Compound, Symmetry, System, Functional, Remark, Isotropic component of the ¹⁷⁷Hf hyperfine tensor [MHz], b(¹⁷⁷Hf) in A∥ = a + 2b [MHz]
monoclinic hafnium oxide, "P2_1/c, monoclinic", "Au_Hf, charge -2, spin 1/2, about C1 symmetry, nucleus: Hf with 7 O at 2.05 to 2.29 Å, 3.04 Å from the atom with the most spin", DD-PBE0 on HSE06 geometries, hardly checked against measurements for such a metal; the isotropic part lacks core polarization, -5.20, -0.24